Calculated properties

Compound; Space group; System; Functional; Remark; Result
HfZrSe3Te; P3m1; -; rev-vdW-DF2; -; density of electronic states g(E) within roughly 0.4 eV on either side of the Fermi level 0.207 states/eV per atom
orthorhombic NiCoB(010) surface; Ima2; 9.8 Å thick film; r²SCAN; doubtful; workfunction 3.92 eV
trigonal Hg2CdTe3(11-20) surface; P3m1; 6.9 Å thick film; LDA; -; IP 5.25 eV
orthorhombic iron oxychloride; Pmmn; -; LDA+U; not the ground state; max. atomic spin moment ms 4.212 μ_B